Compound & System & Functional & Remark & Result \\
\hline
(0001) face of bare cobalt & ordered monolayer of the phosphonic acid C2H7O3P (R-PO(OH)2 → RPO3H* + ½ H2, R = ethyl), molecular coverage 3.17 nm⁻², 1 per periodic cell & rev-vdW-DF2 & not checked against measurements & ΔE$_{rxn}$ per molecule (vs uncoated surface + gas, negative if favourable) -1.74 eV; monolayer formation energy per unit area from the uncoated surface and the gas (negative if favourable) -5.5 eV/nm²; substrate workfunction (WF) before SAM deposition 5.23 eV \\
(111) face of bare copper & ordered monolayer of the alcohol C18H38O (R-OH → RO* + ½ H2, R = octadecyl), molecular coverage 3.64 nm⁻², 1 per periodic cell & optB88-vdW on rev-vdW-DF2 geometries & not checked against measurements & ΔE$_{rxn}$ per molecule (vs uncoated surface + gas, negative if favourable) -2.30 eV \\
(110) face of bare tungsten & ordered monolayer of the phosphonic acid C6H7O3P (R-PO(OH)2 → RPO3H* + ½ H2, R = phenyl), molecular coverage 4.04 nm⁻², 2 per periodic cell & r2SCAN+rVV10 on rev-vdW-DF2 geometries & not checked against measurements & ΔE$_{rxn}$ per molecule (vs uncoated surface + gas, negative if favourable) -3.27 eV; substrate workfunction (WF) before SAM deposition 5.02 eV \\
bare (111)-oriented Cu$_{2}$O surface & ordered monolayer of the sulfonic acid C4H10O3S (R-SO3H → RSO3* + H*, R = butyl, H* on a surface anion), molecular coverage 3.23 nm⁻², 1 per periodic cell & BEEF-vdW on rev-vdW-DF2 geometries & not checked against measurements; a non-stoichiometric surface may be more stable; includes a rearrangement of the surface & ΔE$_{rxn}$ per molecule (vs uncoated surface + gas, negative if favourable) -2.14 eV \\
(110) face of bare tantalum & ordered monolayer of the carboxylic acid C13H26O2 (R-COOH → RCOO* + ½ H2, R = dodecyl), molecular coverage 3.72 nm⁻², 2 per periodic cell & rev-vdW-DF2 & not checked against measurements; a carboxylate has bent over, and binds through its carbon too & ΔE$_{rxn}$ per molecule (vs uncoated surface + gas, negative if favourable) -4.26 eV; monolayer formation energy per unit area from the uncoated surface and the gas (negative if favourable) -15.9 eV/nm² \\
(111) face of bare silver & ordered monolayer of the thiol C18H38S (R-SH → RS* + ½ H2, R = octadecyl), molecular coverage 4.63 nm⁻², 1 per periodic cell & r2SCAN+rVV10 on rev-vdW-DF2 geometries & not checked against measurements; without the metal adatoms that real thiolates bind & ΔE$_{rxn}$ per molecule (vs uncoated surface + gas, negative if favourable) -2.33 eV \\
α-quartz SiO$_{2}$(0001) surface with a geminal silanol density of 9.7 nm⁻² & ordered monolayer of the aminosilane C16H34F3NSi (O-H* + R-SiMe2(NMe2) → O-SiMe2R* + HNMe2, R = 12,12,12-trifluorododecyl), molecular coverage 1.95 nm⁻², 2 per periodic cell & rev-vdW-DF2 & not checked against measurements & ΔE$_{rxn}$ per molecule (vs uncoated surface + gas, negative if favourable) -1.28 eV; monolayer formation energy per unit area from the uncoated surface and the gas (negative if favourable) -2.5 eV/nm² \\
(111) face of bare iridium & ordered monolayer of the phosphonic acid C8H19O3P (R-PO(OH)2 → RPO3H* + ½ H2, R = octyl), molecular coverage 3.93 nm⁻², 1 per periodic cell & optB88-vdW on rev-vdW-DF2 geometries & not checked against measurements; a thicker slab probably binds a little more strongly & ΔE$_{rxn}$ per molecule (vs uncoated surface + gas, negative if favourable) -2.26 eV \\
Si(111) with every atop Si site capped by one H atom & ordered monolayer of the alkene C10H20 (Si-H* + R-CH=CH2 → Si-CH2CH2R*, R = octyl), molecular coverage 5.21 nm⁻², 2 per periodic cell & rev-vdW-DF2 & not checked against measurements & ΔE$_{rxn}$ per molecule (vs uncoated surface + gas, negative if favourable) -1.48 eV; monolayer formation energy per unit area from the uncoated surface and the gas (negative if favourable) -7.7 eV/nm² \\
clean anatase TiO$_{2}$(101) surface & ordered monolayer of the thiol C11H24OS (R-SH → RS* + H*, R = 11-hydroxyundecyl, H* on a surface anion), molecular coverage 3.45 nm⁻², 2 per periodic cell & rev-vdW-DF2 & not checked against measurements; protons moved, so the layer isn't quite the equation's product & ΔE$_{rxn}$ per molecule (vs uncoated surface + gas, negative if favourable) -1.67 eV; monolayer formation energy per unit area from the uncoated surface and the gas (negative if favourable) -5.7 eV/nm² \\
clean monoclinic WO$_{3}$(001) & ordered monolayer of the sulfonic acid C4H10O3S (R-SO3H → RSO3* + H*, R = butyl, H* on a surface anion), molecular coverage 3.69 nm⁻², 2 per periodic cell & r2SCAN+rVV10 on rev-vdW-DF2 geometries & not checked against measurements; protons moved, so the layer isn't quite the equation's product & ΔE$_{rxn}$ per molecule (vs uncoated surface + gas, negative if favourable) -1.70 eV \\
(110) face of bare molybdenum & ordered monolayer of the phosphonic acid C12H24F3O3P (R-PO(OH)2 → RPO3H* + ½ H2, R = 12,12,12-trifluorododecyl), molecular coverage 4.09 nm⁻², 2 per periodic cell & rev-vdW-DF2 & not checked against measurements & ΔE$_{rxn}$ per molecule (vs uncoated surface + gas, negative if favourable) -3.68 eV; monolayer formation energy per unit area from the uncoated surface and the gas (negative if favourable) -15.0 eV/nm²; substrate workfunction (WF) before SAM deposition 4.83 eV \\
bare (100)-oriented TiN surface & ordered monolayer of the carboxylic acid C3H6O2 (R-COOH → RCOO* + ½ H2, R = ethyl), molecular coverage 4.48 nm⁻², 2 per periodic cell & r2SCAN+rVV10 on rev-vdW-DF2 geometries & not checked against measurements & ΔE$_{rxn}$ per molecule (vs uncoated surface + gas, negative if favourable) -2.65 eV; substrate workfunction (WF) before SAM deposition 2.79 eV \\
bare monoclinic HfO2(-111) & ordered monolayer of the carboxylic acid C12H22O2 (R-COOH → RCOO* + H*, R = undec-10-enyl, H* on a surface anion), 2.29 molecules per nm², 1 per cell & BEEF-vdW on rev-vdW-DF2 geometries & not checked against measurements & ΔE$_{rxn}$ per molecule (vs uncoated surface + gas, negative if favourable) -2.73 eV \\
bare (0001) surface of α-Al$_{2}$O$_{3}$ & ordered monolayer of the phosphonic acid C11H25O3P (R-PO(OH)2 → RPO3H* + H*, R = undecyl, H* on a surface anion), molecular coverage 5.11 nm⁻², 1 per periodic cell & optB88-vdW on rev-vdW-DF2 geometries & not checked against measurements; protons moved, so the layer isn't quite the equation's product; includes a rearrangement of the surface & ΔE$_{rxn}$ per molecule (vs uncoated surface + gas, negative if favourable) -4.77 eV \\
(111) face of bare nickel & ordered monolayer of the thiol C4H10S (R-SH → RS* + ½ H2, R = butyl), molecular coverage 5.5 nm⁻², 2 per periodic cell & rev-vdW-DF2 & not checked against measurements & ΔE$_{rxn}$ per molecule (vs uncoated surface + gas, negative if favourable) -1.92 eV; monolayer formation energy per unit area from the uncoated surface and the gas (negative if favourable) -10.5 eV/nm²; substrate workfunction (WF) before SAM deposition 5.37 eV \\
(0001) face of bare ruthenium & ordered monolayer of the phosphonic acid C12H11O3P (R-PO(OH)2 → RPO3H* + ½ H2, R = biphenyl-4-yl), molecular coverage 4.54 nm⁻², 2 per periodic cell & r2SCAN+rVV10 on rev-vdW-DF2 geometries & not checked against measurements & ΔE$_{rxn}$ per molecule (vs uncoated surface + gas, negative if favourable) -2.99 eV; substrate workfunction (WF) before SAM deposition 5.16 eV \\
bare wurtzite ZnO(10-10) & ordered monolayer of the thiol C12H26S (R-SH → RS* + H*, R = dodecyl, H* on a surface anion), molecular coverage 3.98 nm⁻², 2 per periodic cell & r2SCAN+rVV10 on rev-vdW-DF2 geometries & not checked against measurements & ΔE$_{rxn}$ per molecule (vs uncoated surface + gas, negative if favourable) -2.91 eV \\
(111) face of bare gold & ordered monolayer of the thiol C2H6S (R-SH → RS* + ½ H2, R = ethyl), molecular coverage 3.92 nm⁻², 2 per periodic cell & BEEF-vdW on rev-vdW-DF2 geometries & not checked against measurements; without the metal adatoms that real thiolates bind; without the herringbone reconstruction & ΔE$_{rxn}$ per molecule (vs uncoated surface + gas, negative if favourable) -0.18 eV \\
(111) face of bare platinum & ordered monolayer of the thiol C4H10S (R-SH → RS* + ½ H2, R = butyl), molecular coverage 4.28 nm⁻², 2 per periodic cell & rev-vdW-DF2 & not checked against measurements & ΔE$_{rxn}$ per molecule (vs uncoated surface + gas, negative if favourable) -1.79 eV; monolayer formation energy per unit area from the uncoated surface and the gas (negative if favourable) -7.7 eV/nm²; substrate workfunction (WF) before SAM deposition 5.99 eV \\
clean monoclinic ZrO$_{2}$($\bar{1}$11) & ordered monolayer of the carboxylic acid C3H6O2 (R-COOH → RCOO* + H*, R = ethyl, H* on a surface anion), molecular coverage 2.25 nm⁻², 1 per periodic cell & optB88-vdW on rev-vdW-DF2 geometries & not checked against measurements & ΔE$_{rxn}$ per molecule (vs uncoated surface + gas, negative if favourable) -2.59 eV \\